Computed values

Ag4CdGe2S7 (#9) by r2SCAN → ε_elec from r2SCAN 6.63